[r2SCAN] monoclinic Hg2Sn4S3Te3 (Pm, #6): conduction-band effective mass = 0.18 m0
[PBEsol] tetragonal Al2CaSe2S2 (P-4, #81): conduction-band effective mass = 0.29 m0
[r²SCAN+D3(BJ)] rhombohedral elemental fluorine (R-3m, #166), under 2 GPa (remark: doubtful: two programs disagree under rVV10): conduction-band effective mass = 1.41 m0
[LDA] triclinic Sc2Si4O11 (P-1, #2), under uniaxial strain of +0.8% in the [100] direction: conduction-band effective mass = 1.94 m0